At the DFT-r2SCAN level, a (100) slab of Ir3Ni (approximately 8 Å thick, with Pt on the outermost Ir sites) shows a magnetic moment per atom of 0.3 μB per atom. At the SCAN level, a neutral missing Pt atom (v_{Pt}) (site 4 of 4) in Sc2HfPt9 in P4/mmm (24-site supercell, all Δμ = 0 relative to the elemental phases) (remark: doubtful: it includes the strain energy of another functional's geometry) shows a ΔE_f of 2.2 eV. According to PBEsol+DMFT, Pb incorporated on the Ge sublattice (Pb_{Ge}) in Heusler FeCo2Ge in Fm-3m (with 25% lead) has a largest long-lived d-shell local moment in the paramagnetic state of 2.593 μ_B and an instantaneous d-shell moment (maximum over sites) of 2.768 μ_B. According to DFT-r2SCAN, LaCr2P2 in I4/mmm (remark: doubtful) has a Hill shear modulus of 54.70 GPa, a modulus of elasticity (Hill average) of 136.7 GPa, an elastic constant C11 of 187.7 GPa, an elastic constant C12 of 73.97 GPa, an elastic constant C13 of 62.32 GPa and an elastic constant C33 of 96.49 GPa.